Calculated properties

We ran DFT-HSE06 on substitutional Ag (AgC) in cubic diamond (C) (atoms exchanged with reservoirs of the pure elements) (remark: not checked against measurements) and found that its formation energy (charge -2, Fermi level at VBM) is 22.66 eV. When an Y-for-B substitution (YB) in zincblende BP [F4̄3m, No. 216] (optimal growth conditions for doping, Y at -3.71 eV and B at -0.92 eV on a chemical-potential scale where the pure elements are 0) is calculated with r2SCAN with HSE06 band edges (remark: not converged with the cell's size; the defect may not keep this charge in a larger cell; not checked against measurements), the formation energy (charge -1, Fermi level at VBM) is 10.82 eV. When interstitial K in hexagonal La2O3 [P-3m1] (in the growth that favours it most, with chemical potentials relative to the elements of 0 eV for K) is calculated with r2SCAN with HSE06 band edges (remark: a lower state may be missing; not checked against measurements), the formation energy (charge +1, Fermi level at VBM) is -0.53 eV, the formation energy (charge 0, Fermi level at VBM) is 4.43 eV and the midgap formation energy is 2.11 eV. We ran r2SCAN with HSE06 band edges on Mn on Hf's site in HfO2 [Pca21] (in the growth that favours it most, with chemical potentials relative to the elements of -2.88 eV for Mn and -8.03 eV for Hf) (remark: not checked against measurements) and found that its formation energy (charge +1, Fermi level at VBM) is 0.72 eV, its formation energy (charge 0, Fermi level at VBM) is 1.53 eV, its formation energy (charge -1, Fermi level at VBM) is 3.76 eV, its formation energy (charge -2, Fermi level at VBM) is 6.75 eV, its formation energy (charge -3, Fermi level at VBM) is 12.85 eV and its midgap formation energy is 0.67 eV. When Zn in an interstitial position (Znᵢ) in alpha-quartz SiO₂ (dopant-favourable growth limit, μ_Zn − μ_Zn(elemental) = 0 eV) is calculated with r2SCAN with HSE06 band edges (remark: a lower state may be missing; an unsure finite-size correction; not checked against measurements), the formation energy (charge +2, Fermi level at VBM) is -5.20 eV and the midgap formation energy is 2.59 eV. When an In-for-Nb substitution (InNb) in trigonal LiNbO₃ (optimal growth conditions for doping, In at -2.98 eV and Nb at -7.72 eV on a chemical-potential scale where the pure elements are 0) is calculated with r2SCAN with HSE06 band edges (remark: not checked against measurements), the formation energy (charge +3, Fermi level at VBM) is 0.51 eV, the formation energy (charge +2, Fermi level at VBM) is 1.55 eV, the formation energy (charge +1, Fermi level at VBM) is 2.79 eV, the formation energy (charge 0, Fermi level at VBM) is 4.14 eV, the formation energy (charge -2, Fermi level at VBM) is 6.44 eV and the midgap formation energy is 1.41 eV. We ran r2SCAN+rVV10 with HSE06 band edges on Fe in an interstitial position (Feᵢ) in 2H-WSe₂ [P6₃/mmc, No. 194] (dopant-favourable growth limit, μ_Fe − μ_Fe(elemental) = 0 eV) (remark: a lower state may be missing; not checked against measurements) and found that its formation energy (charge +2, Fermi level at VBM) is 1.77 eV, its formation energy (charge +1, Fermi level at VBM) is 1.74 eV, its formation energy (charge 0, Fermi level at VBM) is 2.77 eV, its formation energy (charge -1, Fermi level at VBM) is 4.13 eV and its midgap formation energy is 2.49 eV. We ran r2SCAN with HSE06 band edges on a Sn-for-Ga substitution (SnGa) in GaAl₇N₈ (gallium aluminum nitride) [Cm, No. 8] (ordered alloy, at the chemical-potential limit that minimizes the defect formation energy, μ_Sn = 0 eV and μ_Ga = -0.27 eV referenced to the elements) (remark: not checked against measurements) and found that its formation energy (charge +1, Fermi level at VBM) is -0.67 eV, its formation energy (charge -1, Fermi level at VBM) is 8.43 eV, its formation energy (charge -2, Fermi level at VBM) is 14.21 eV and its midgap formation energy is 1.94 eV. When Ni in an interstitial position (Niᵢ) in B1 N1 [F4̄3m, No. 216] (dopant-favourable growth limit, μ_Ni − μ_Ni(elemental) = 0 eV) is calculated with r2SCAN with HSE06 band edges (remark: a lower state may be missing; not checked against measurements), the formation energy (charge +1, Fermi level at VBM) is 10.43 eV, the formation energy (charge 0, Fermi level at VBM) is 12.45 eV, the formation energy (charge -1, Fermi level at VBM) is 18.47 eV, the formation energy (charge -2, Fermi level at VBM) is 23.73 eV and the midgap formation energy is 12.45 eV. When Si in an interstitial position (Siᵢ) in alpha-Al₂O₃ [R3̄c, No. 167] (atoms exchanged with reservoirs of the pure elements) is calculated with DFT-HSE06 (remark: a lower state may be missing; not checked against measurements), the formation energy (charge -2, Fermi level at VBM) is 24.73 eV and the formation energy (charge -4, Fermi level at VBM) is 40.15 eV. We ran r2SCAN with HSE06 band edges + a hydrogenic model with r2SCAN's band mass on a Bi-for-Ge substitution (BiGe) in zincblende GeSi [F4̄3m, No. 216] (optimal growth conditions for doping, Bi at 0 eV and Ge at 0 eV on a chemical-potential scale where the pure elements are 0) (remark: not checked against measurements) and found that its formation energy (charge 0, Fermi level at VBM) is 2.06 eV. When substitutional Au (AuGe) in diamond-cubic Ge (optimal growth conditions for doping, Au at 0 eV and Ge at 0 eV on a chemical-potential scale where the pure elements are 0) is calculated with r2SCAN with HSE06 band edges (remark: an unsure finite-size correction; the defect may not keep this charge in a larger cell; not checked against measurements), the formation energy (charge -2, Fermi level at VBM) is 2.76 eV. We ran r2SCAN+rVV10 with HSE06 band edges on O in an interstitial position (Oᵢ) in zincblende AlSb (dopant-favourable growth limit, μ_O − μ_O(elemental) = -5.29 eV) (remark: a lower state may be missing; not checked against measurements) and found that its formation energy (charge 0, Fermi level at VBM) is 3.32 eV, its formation energy (charge -2, Fermi level at VBM) is 4.64 eV and its midgap formation energy is 2.89 eV. We ran r2SCAN+rVV10 with HSE06 band edges + a polaron self-interaction correction on an Al-for-Ge substitution (AlGe) in cristobalite-like GeSe₂ [I4̄2d, No. 122] (optimal growth conditions for doping, Al at -2.48 eV and Ge at -0.9 eV on a chemical-potential scale where the pure elements are 0) (remark: not checked against measurements) and found that its formation energy (charge 0, Fermi level at VBM) is 0.86 eV. When Mg in an interstitial position (Mgᵢ) in monoclinic As₂Se₃ (dopant-favourable growth limit, μ_Mg − μ_Mg(elemental) = -2.72 eV) is calculated with r2SCAN+rVV10 with HSE06 band edges (remark: not converged with the cell's size; a lower state may be missing; not checked against measurements), the formation energy (charge 0, Fermi level at VBM) is 2.15 eV. When interstitial O in 1T-HfS2 [P-3m1] (in the growth that favours it most, with chemical potentials relative to the elements of -3.31 eV for O) is calculated with r2SCAN+rVV10 with HSE06 band edges (remark: a lower state may be missing; not checked against measurements), the formation energy (charge 0, Fermi level at VBM) is 2.27 eV, the formation energy (charge -2, Fermi level at VBM) is 4.97 eV and the midgap formation energy is 2.27 eV. When Cr in an interstitial position (Crᵢ) in MgAl₂O₄ spinel [Fd3̄m, No. 227] (atoms exchanged with reservoirs of the pure elements) is calculated with DFT-HSE06 (remark: a lower state may be missing; a hybrid suits this metal reservoir poorly; not checked against measurements), the formation energy (charge 0, Fermi level at VBM) is 8.42 eV and the formation energy (charge -1, Fermi level at VBM) is 15.38 eV. When an In-for-Ga substitution (InGa) in monoclinic Ga₂O₃ (4i Wyckoff site, 6 O neighbours, mean distance 2.00 Å, most favourable growth conditions, Δμ_In = -2.99 eV and Δμ_Ga = -3.57 eV relative to the elemental phases) is calculated with r2SCAN with HSE06 band edges (remark: not checked against measurements), the formation energy (charge 0, Fermi level at VBM) is 0.33 eV and the midgap formation energy is 0.33 eV. We ran r2SCAN with HSE06 band edges on B in an interstitial position (Bᵢ) in rutile SnO₂ [P4₂/mnm, No. 136] (dopant-favourable growth limit, μ_B − μ_B(elemental) = -2.24 eV) (remark: a lower state may be missing; an unsure finite-size correction; not checked against measurements) and found that its formation energy (charge +3, Fermi level at VBM) is -6.00 eV and its midgap formation energy is -1.72 eV. We ran r2SCAN with HSE06 band edges on a S-for-O substitution (SO) in rutile (TiO₂) (optimal growth conditions for doping, S at -0.67 eV and O at -3.42 eV on a chemical-potential scale where the pure elements are 0) (remark: not checked against measurements) and found that its formation energy (charge +5, Fermi level at VBM) is -8.49 eV, its formation energy (charge +4, Fermi level at VBM) is -6.80 eV, its formation energy (charge +2, Fermi level at VBM) is -1.57 eV, its formation energy (charge +1, Fermi level at VBM) is 0.29 eV and its formation energy (charge 0, Fermi level at VBM) is 1.79 eV. When H in an interstitial position (Hᵢ) in As1 Ge1 Se1 [Pnna, No. 52] (dopant-favourable growth limit, μ_H − μ_H(elemental) = -0.71 eV) is calculated with r2SCAN+rVV10 with HSE06 band edges (remark: a lower state may be missing; not checked against measurements), the formation energy (charge +1, Fermi level at VBM) is 0.23 eV, the formation energy (charge 0, Fermi level at VBM) is 1.95 eV, the formation energy (charge -1, Fermi level at VBM) is 3.45 eV and the midgap formation energy is 1.36 eV. When an As-for-W substitution (AsW) in 2H-WS₂ (optimal growth conditions for doping, As at -0.43 eV and W at -2.74 eV on a chemical-potential scale where the pure elements are 0) is calculated with r2SCAN+rVV10 with HSE06 band edges (remark: not checked against measurements), the formation energy (charge +1, Fermi level at VBM) is 3.35 eV, the formation energy (charge 0, Fermi level at VBM) is 3.28 eV, the formation energy (charge -1, Fermi level at VBM) is 3.70 eV and the midgap formation energy is 2.91 eV. When interstitial Ag in ZnInGaO4 [R3m] (in the growth that favours it most, with chemical potentials relative to the elements of 0 eV for Ag) is calculated with r2SCAN with HSE06 band edges (remark: a lower state may be missing; an unsure finite-size correction; not checked against measurements), the formation energy (charge +3, Fermi level at VBM) is -0.11 eV. We ran r2SCAN with HSE06 band edges on Fe in an interstitial position (Feᵢ) in α-Si₃N₄ [P31c, No. 159] (dopant-favourable growth limit, μ_Fe − μ_Fe(elemental) = 0 eV) (remark: a lower state may be missing; not checked against measurements) and found that its formation energy (charge +2, Fermi level at VBM) is -1.68 eV, its formation energy (charge +1, Fermi level at VBM) is 0.12 eV, its formation energy (charge 0, Fermi level at VBM) is 4.84 eV, its formation energy (charge -1, Fermi level at VBM) is 9.78 eV, its formation energy (charge -2, Fermi level at VBM) is 14.46 eV and its formation energy (charge -3, Fermi level at VBM) is 19.73 eV.